First-principles data

r²SCAN+rVV10 predicts that Ba7AgGa5Se15 (P31c, No. 159) has an in-plane (ab) electron effective mass of 0.32 m₀ and a c-axis electron effective mass of 0.35 m₀.
DFT-r2SCAN predicts that Hf6TiSb2 (P-62m) has a Hf-5d N(EF) per eV per Hf atom of 0.37, a Ti-3d N(EF) per eV per Ti atom of 0.51, a Sb-5s N(EF) per eV per Sb atom of 0.004 and a Sb-5p N(EF) per eV per Sb atom of 0.039.
r²SCAN+rVV10 gives Cs2KPaS4 (P2/m, No. 10) an elastic modulus c44 of 22.4 GPa, an elastic modulus c55 of 12.7 GPa, an elastic modulus c66 of 17.7 GPa, an elastic modulus c15 of -0.3 GPa, an elastic modulus c25 of 6.9 GPa and an elastic modulus c35 of -2.3 GPa.
DFT-r2SCAN gives Al2Sn(BO3)2F2 (I41/amd, No. 141) an electron effective mass mn* (density of states) of 2.1 m₀, an effective conduction band density of states (300 K) of 7.8e+19 cm^-3, an energy of the next conduction band above the lowest one of 0.00 eV, a mh of 4.8 m₀, a hole DOS effective mass of 8.8 m₀ and an effective valence band density of states (300 K) of 6.5e+20 cm^-3.
r²SCAN+rVV10 gives cubic arsenic trioxide an electron band mass of 1.60 m₀.
DFT-r2SCAN predicts that Ti3O5(SeO3) (P1, No. 1) has an electron effective mass mn* (density of states) of 2.3 m₀, an effective conduction band density of states (300 K) of 8.5e+19 cm^-3, an energy of the next conduction band above the lowest one of 0.34 eV, a mh of 3.4 m₀, a hole DOS effective mass of 5.1 m₀ and an effective valence band density of states (300 K) of 2.9e+20 cm^-3.
DFT-r2SCAN gives Hf2V3Fe (P63/mmc, No. 194) a D(EF) with spin-orbit interaction of 0.78 per eV per atom and a binding energy per atom relative to free atoms (SOC included) of 5.19 eV atom⁻¹.
DFT-r2SCAN predicts that Sc4GaC2As (P-6m2, No. 187) has an occupied C 2p band center relative to the Fermi level of -1.76 eV, a 4s-projected electron count per As site in the occupied bands of 1.7, an occupied As 4s band center relative to the Fermi level of -10.68 eV, a 4p-projected electron count per As site in the occupied bands of 3.7 and an occupied As 4p band center relative to the Fermi level of -2.72 eV.
r²SCAN+rVV10 gives C2H6N2O (P21/c, No. 14) a ΔE_hull of 64 meV per atom, a crystal binding energy relative to isolated atoms of 4.24 eV atom⁻¹ and a D_calc of 1.46 g/cm^3.
DFT-r2SCAN gives Sr2ZnIn4Ga3 (P-4m2) an Im ε_inter at ħω = 0.5 eV of 41, an Im ε_inter at ħω = 0.75 eV of 21, an Im ε_inter at ħω = 1 eV of 18, an Im ε_inter at ħω = 1.25 eV of 24, an Im ε_inter at ħω = 1.5 eV of 27 and an Im ε_inter at ħω = 2 eV of 27.
DFT-r2SCAN predicts that V3AuC (Pm-3m, No. 221) has a reflectance (λ = 450 nm) of 52 %, a reflectance (λ = 550 nm) of 55 %, a reflectance (λ = 633 nm) of 58 % and a reflectance (λ = 650 nm) of 59 %.
r²SCAN+rVV10 predicts that K4PdP2S8 (P-1, No. 2) has an average atomic basin volume of potassium from Bader analysis of 21.3 Å^3, an average atomic basin volume of palladium from Bader analysis of 19.5 Å^3, an average atomic basin volume of phosphorus from Bader analysis of 10.4 Å^3 and an average atomic basin volume of sulfur from Bader analysis of 31.8 Å^3.
r²SCAN+U predicts that MnHfTiO6 (P42nm, No. 102) has a 2p-projected electron count per O site in the occupied bands of 4.9 and a band center ε_2p − E_VBM of occupied O states of -2.86 eV.
DFT-r2SCAN gives BaMnCm2S5 (I4/mcm, No. 140) an average atomic basin volume of barium from Bader analysis of 26.0 Å^3, an average atomic basin volume of manganese from Bader analysis of 12.7 Å^3, a mean atomic basin volume of curium from Bader analysis of 18.9 Å^3 and an average atomic basin volume of sulfur from Bader analysis of 26.5 Å^3.
DFT-r2SCAN gives Y2MnAl3 (P63/mmc, No. 194) a shortest Mn–Al distance of 2.75 Å and a shortest Y–Al distance of 3.19 Å.
DFT-r2SCAN gives ZrPt5Ga (P4/mmm) an optical absorption per unit volume of a small spherical particle in water between 400 and 700 nm of 7.0 μm²/μm³ and an optical absorption per unit volume of a small spherical particle in water between 700 and 1350 nm of 2.9 μm²/μm³.